First-principles data

The reaction [C6H6N]* + HfCp2Cl2 → Cl* + [C6H6N]Hf(C5H5)2Cl (HfCp2Cl2 = dichlorobis(cyclopentadienyl)hafnium) at a full inhibitor layer of aniline (bound by aniline → C6H6N* + ½ H2; 5.4 per nm²) on bare Cu(111) surface (in-plane cell area 1.48 nm²) was studied in r2SCAN+rVV10 (remark: a surface atom is drawn up, over an unknown barrier; an inhibitor lifts off the surface, over an unknown barrier; an unconfirmed saddle), where its Bader charge of the reacting Cu atom at the transition state equals 0.67 e, its Bader charge of the reacting N atom at the transition state equals -1.24 e, its Bader charge of the reacting Hf atom at the transition state equals 2.23 e and its Bader charge of the reacting Cl atom at the transition state equals -0.67 e.